Computed values

Crystal  Case  Functional  Remark  ΔBE(O 1s) relative to the O mean in the defect-free film [eV]
amorphous InGaZnO4 with a low mass density of 5.24 g cm⁻³  O atom (neighbours Ga at 1.87 Å (which has 4 O), Zn at 2.02 Å (3 O), In at 2.06 Å (4 O); 2.64 Å from the defect) at an O vacancy holding one H (charge +1; as H on metal; the missing O was bonded to 2 Ga and 1 Zn; nearest metals Ga at 1.7 Å, Zn at 1.8 Å, Ga at 2.8 Å, Zn at 3.4 Å and Ga at 3.7 Å)  LAK ΔSCF on r²SCAN geometries  not checked against measurements; a learned potential made the glass; the structure isn't a minimum in HSE06; includes a lasting rearrangement of the glass; without the cell's charged background, about 0.2 eV higher per unit of positive charge  1.03